When a (0 0 1) slab of orthorhombic barium bromide in Pnma (4.9 Å film) is calculated with r²SCAN, the mean distance to the nearest neighbour is 3.213 Å, the distance between the film's outermost nuclei is 3.167 Å and the shortest distance between two atoms is 3.212 Å.
When a (11-20) slab of rhombohedral Si2CGe in R3m (3.4 Å film) is calculated with GGA-PBE, the mean distance to the nearest neighbour is 1.944 Å, the distance between the film's outermost nuclei is 2.954 Å and the shortest distance between two atoms is 1.781 Å.
We ran r²SCAN on the (001) surface of pyrite-type OsS2 in Pa-3 (11.2 Å film) and found that its mean distance to the nearest neighbour is 2.254 Å, its distance between the film's outermost nuclei is 9.694 Å and its shortest distance between two atoms is 2.216 Å.
When a (0 0 1) slab of tetragonal CaC2 (calcium carbide) in I4/mmm (9.5 Å film) is calculated with r²SCAN, the mean distance to the nearest neighbour is 1.685 Å, the distance between the film's outermost nuclei is 7.592 Å and the shortest distance between two atoms is 1.253 Å.
When the (010) surface of CaV2O6 in C2/m (5.5 Å film) is calculated with GGA-PBE, the mean distance to the nearest neighbour is 1.764 Å, the distance between the film's outermost nuclei is 5.327 Å and the shortest distance between two atoms is 1.645 Å.
When the (10-10) surface of SnPb2SeTe2 in P-3m1 (11.5 Å film) is calculated with GGA-PBEsol, the mean distance to the nearest neighbour is 2.976 Å, the distance between the film's outermost nuclei is 10.37 Å and the shortest distance between two atoms is 2.860 Å.
We ran GGA-PBE on a (0 1 0) slab of orthorhombic ordered Zr0.5Ti0.5Si in Pmn2_1 (20.3 Å film) and found that its mean distance to the nearest neighbour is 2.530 Å, its distance between the film's outermost nuclei is 18.76 Å and its shortest distance between two atoms is 2.416 Å.
We ran GGA-PBEsol on the (001) surface of rock-salt PbSe in Fm-3m (9.1 Å film) and found that its mean distance to the nearest neighbour is 2.962 Å, its distance between the film's outermost nuclei is 5.990 Å and its shortest distance between two atoms is 2.929 Å.